Computed values

When monoclinic ordered Si₀.₅Ge₀.₅O₂ (Cm) is calculated with HSE06, the average distance d_avg from Si to the 4 nearest atoms is 1.616 angstrom and the average distance d_avg from Ge to the 4 nearest atoms is 1.732 angstrom.

When tetragonal Sr₄Sb₂O (I4mm) is calculated with HSE06, the unit-cell parameter a is 4.964 angstrom, the lattice parameter c is 17.40 angstrom, the ρ is 4.725 g/cc and the nearest-neighbor distance averaged over all atoms is 2.867 angstrom.

When orthorhombic Au₃PS₄ (Pmn2₁) is calculated with r2SCAN (remark: doubtful: it relaxed to a cell whose proportions differ from the given one's by over 8%; without LO-TO splitting), the highest optical phonon frequency at Γ is 544 cm^-1.

We ran PBEsol on tetragonal SnHgCuAgTe₄ (I4̄) and found that its formation energy is -0.1 eV per atom.

We ran HSE06+D3 on SiH3Cl (Cmc21) (at 4 GPa) and found that its lowest Γ-point phonon frequency excluding acoustic modes (imaginary reported as negative) is 72.75 cm^-1.

When HgCdSeTe (I212121) is calculated with HSE06, the calculated Eg is 0.6 eV.

When tetragonal Bi₂TmSe₄Br (P4/mmm) is calculated with PBEsol, the lowest Γ-point phonon frequency excluding acoustic modes (imaginary reported as negative) is -44.05 cm^-1.

When cubic IrTaGe (F4̄3m) is calculated with r2SCAN, the mh* (harmonic average over directions) is 0.641 m_e.